HfZrTi₂O₈ (space group Pm, no. 6)
functional: PBEsol
lattice constant a: 6.124 Å
lattice constant b: 3.850 Å
lattice constant c: 9.338 Å

ScTlMo₂O₈ (space group P3̄m1, no. 164)
functional: PBEsol
lattice constant a: 5.809 Å
lattice constant c: 7.346 Å